Within HSE06 ΔSCF on r2SCAN+rVV10 geometries, a surface Hf atom (bonded to 6 O, and to Cl of the adsorbate; 1.1 Å below the adsorbate-free surface's top heavy atom; one of 2 alike) beside intact adsorbed TaCl5 on clean m-HfO2(-111) (coverage = 0.76/nm2) (remark: its lab check passed, but had no case like this; its calibration, in a metal, may not carry over; less sure for a transition metal in a compound) is found to have a core-level Hf 4f7/2 binding energy (from the vacuum level of the adsorbate-free surface, calibrated to one measured line) of 21.67 eV.

A Hf atom (in C7H11HfN; bonded to N and 5 C, and to 3 O of the surface) of the adsorbed product of the step O-H* + O-Hf(C5H5)(NMe2)2* → (O)2Hf(C5H5)(NMe2)* + HNMe2 (earlier: HfCp(NMe2)3 binds at O-H and loses NMe2 as HNMe2) on (001)-oriented monoclinic ZrO2 after surface hydroxylation (7.5 × 10¹⁴ OH/cm² in bridging sites) (coverage = 0.93/nm2) was studied in HSE06 ΔSCF on r2SCAN+rVV10 geometries (remark: its lab check passed, but had no case like this; its calibration, in a metal, may not carry over; the product may have lower forms; less sure for a transition metal in a compound), where its core-level Hf 4f7/2 binding energy (from the vacuum level of the adsorbate-free surface, calibrated to one measured line) equals 21.18 eV.